DFT results

electron-induced loss of a singly charged oxygen cation from gas-phase IrOF3 leaving neutral IrF3 and 2 free electrons
functional: B2GP-PLYP-D3(BJ)//ωB97X-D3(BJ)
remark: not checked against measurements
minimum energy thermochemically required for the reaction at 0 K: 18.01 eV

amorphous In-Ga-O with In:Ga = 1:5, O atom (bonded to 1 In and 2 Ga; 3.52 Å from the defect) at interstitial H (charge +1; as a hydroxyl; nearest metals In at 2.4 Å, Ga at 2.5 Å, In at 2.6 Å, Ga at 3.0 Å and Ga at 3.4 Å)
functional: LAK on r²SCAN geometries
remark: such values missed their lab check; a learned potential made the glass
C_Q(¹⁷O): 5.41 MHz